DD-PBE0 on HSE06 geometries predicts that the oxygen–oxygen complex (Oᵢ–Oᵢ) in monoclinic ZrO₂ (P2₁/c, #14) (charge +1, spin 1/2, about C1 symmetry, nucleus: Zr with 8 O at 2.05 to 2.83 Å, 2.83 Å from the atom with the most spin) has a ⁹¹Zr nuclear quadrupole coupling constant (NQCC) of -35.9 MHz and a local spin population from Voronoi analysis of -0.002 electrons.